Calculated properties

rVV10 gives H4FeMnO4 [No. 10] (remark: not the ground state) a theoretical largest energy gap near the Fermi level of 0.242 eV and a theoretical energy gap between occupied and unoccupied states of 0.242 eV.